At the PET-OMat-S (machine-learned potential) level, Lu2Ir5B4 (Fmmm) shows an incompressibility of 221 GPa.
At the MACE-MPA-0 (machine-learned potential) level, CrPt2 (Cm) shows an incompressibility of 150 GPa.
According to EAM (force field), Fe2Pt3Pd7 (C2/m) (same cell size and shape as Fe2Pt3Ni7) has an incompressibility of 489 GPa.
According to rev-vdW-DF2, InS (P-3m1) has an incompressibility of 29 GPa.
At the hybrid DFT (HSE06) level, NbPt2Ni (I4/mmm) shows an incompressibility of 270 GPa.
At the DFT (r2SCAN) level, ScTa2Ga4 (I4/mmm) (same cell size and shape as ScV2Ga4) shows an incompressibility of 214 GPa.
According to MACE-MPA-0 (machine-learned potential), K2O (P42/mnm) has an incompressibility of 22 GPa.
At the DFT (r2SCAN) level, WMoPt2 (Cmmm) shows an incompressibility of 307 GPa.
At the hybrid DFT (HSE06) level, ZrCuSi (P63/mmc) shows an incompressibility of 147 GPa.
At the SevenNet-l3i5 (machine-learned potential) level, MgB2Se4 (I4/m) shows an incompressibility of 20 GPa.
At the PET-MAD-S 1.6 (machine-learned potential) level, MgCd2Te3 (Cm) (same cell size and shape as MgZn2Te3) shows an incompressibility of 69 GPa.
According to SevenNet-l3i5 (machine-learned potential), Hg2MgO3 (Cmc21) has an incompressibility of 87 GPa.